Computed values

With r²SCAN+rVV10, we obtain for a C atom (bonded to 2 H, and to 3 Ru of the surface) of intact adsorbed CH2 on pristine Ru(0001) (coverage 0.99 × 10¹⁴ cm⁻²) a minimum C–H bond length of 1.10 Å, a maximum C–H bond length of 1.21 Å, a shortest C–Ru bond length to the surface of 2.06 Å, a largest C(adsorbate)–Ru(surface) bond distance of 2.14 Å and a vertical distance above the highest heavy atom of the adsorbate-free surface of 1.4 Å.

With r2SCAN, we obtain for a Zr atom (bonded to 5 O at 2.11 to 2.31 Å and 1 W at 3.58 Å; 2.1 Å into the orthorhombic Hf0.5Zr0.5O2 from the electrode's outer plane that the polarization points away from) in a stack of W(001)/Hf0.5Zr0.5O2/W(001) heterostructure with Hf0.5Zr0.5O2 in the orthorhombic phase (remark: one small model of the interface) a Bader charge on Zr in the ground state of 2.35 e and an occupancy gain of the atom carrying the core hole (states within about ±1 eV of E_F) of 0.87.